Calculations on the initial uptake of HfCl4 after the inhibitor pentanenitrile (100 Pa; a full layer wherever it stays) on bare W(110) as against amorphous SiO2 with 4.1 × 10¹⁴ OH/cm² (precursor at 10 Pa) with transition-state theory on r2SCAN+rVV10 (no better than guessing on published processes) (remark: this method missed its lab check on sticking probabilities; first steps on ideal surfaces, not a film's selectivity; one patch of a glass that a learned potential made; the limits are for a further step that takes 1 s or no time; the slab has a lower form; this approach missed its lab check on selectivity; uptake on W(110) is rough) yield a log10 uptake-rate ratio, W(110) over SiO2, at 150 °C (lower bound) of -6.4, a log10 uptake-rate ratio, W(110) over SiO2, at 250 °C (lower bound) of -8.6, a log10 uptake-rate ratio, W(110) over SiO2, at 350 °C (lower bound) of -10.0, an upper limit of log10 of the uptake rate on W(110) over that on SiO2 at 150 °C of -2.7, an upper limit of log10 of the uptake rate on W(110) over that on SiO2 at 250 °C of -3.0 and an upper limit of log10 of the uptake rate on W(110) over that on SiO2 at 350 °C of -3.2.